DFT results

Q: What does DFT-r2SCAN give for Rb2Cu3HgF12 (C2/m)?
A: The DOS at EF with SOC is 0.21 per eV per atom.

Q: What does DFT-r2SCAN give for Sc4SiSe2 (Cmcm)?
A: The ΔHf is -1.3 eV atom⁻¹.

Q: What does DFT-r2SCAN give for RbV5S8 (Cm)?
A: The compression modulus is 65 GPa.

Task: estimate the DFT-r2SCAN result for K3NaCd2F9 (P-3m1).
Answer: plasma frequency ωp 0.79 eV, root-mean-square Fermi velocity 1.47 ×10⁵ m/s, λ × ρ0 122 ×10⁻¹⁶ Ω m², smallest principal plasma frequency 0.49 eV, maximum plasma frequency 0.90 eV and ρλ along the most favorable axis 96.0 ×10⁻¹⁶ Ω m²

Task: estimate the DFT-r2SCAN result for Ba2Mg3AlGe4 (P-4m2).
Answer: lightness (L*) 73, CIELAB a* (+ red, − green) 2, colour coordinate b* -9 and metric chroma C*ab 9

Task: estimate the DFT-r2SCAN result for Rb2K2RuO4 (C2/m).
Answer: EFG Vzz (Rb) -7.85 ×10²¹ V/m², EFG asymmetry parameter η at the Rb site 0.75, magnitude of the Rb quadrupole coupling constant 25.3 MHz, highest ν_NQR(Rb) 13.8 MHz, EFG Vzz (K) 3.49 ×10²¹ V/m² and EFG asymmetry parameter η at the K site 0.11

Q: What does r2SCAN+rVV10 give for C4H8Cl4O2Re (C2/c)?
A: The Re spin moment magnitude (with SOC) is 0.29 Bohr magnetons.

Task: estimate the DFT-r2SCAN result for ZrTa2Mn3 (P4/mmm).
Answer: interband ε2 at 0.5 eV 42, interband ε2 at 0.75 eV 21, interband ε2 at 1 eV 13, interband ε2 at 1.25 eV 14, interband ε2 at 1.5 eV 20 and interband ε2 at 2 eV 31

Task: estimate the DFT-r2SCAN result for W2Ni3Si Laves phase.
Answer: abs. cross section per particle volume (small sphere in water, 400–700 nm) 12 μm²/μm³ and abs. cross section per particle volume (small sphere in water, 700–1350 nm) 3.6 μm²/μm³

Task: estimate the DFT-r2SCAN result for Cr5CoRh6 (Immm).
Answer: shortest Co–Rh bond length 2.60 Å and shortest Cr–Rh bond length 2.61 Å

Q: What does DFT-HSE06 give for Li2AgScBr6 (R3)?
A: The calculated direct gap Eg^dir is 3.93 eV and the calculated Eg^SOC is 3.77 eV.

Task: estimate the r2SCAN+rVV10 result for Rb2Cu2NpTe4 (C2/m).
Answer: ΔHf -0.9 eV atom⁻¹